First-principles data

With B3LYP, we obtain for zinc-blende GaN (F-43m) a computed band gap of 3.27 eV. Measurements on it find a band gap of 3.3 eV (zincblende, 0 K).